First-principles data

vdW-DF3-opt1 predicts that InGeTe3 (space group R-3) (remark: doubtful) has a hole mass (harmonic mean over directions) of 0.416 m_e.

DFT (PBEsol) predicts that the Zr-Cu-Ga-Al compound ZrCuGaAl (space group Pmmm) has a resistivity at 300 K of 15.8 μΩ cm.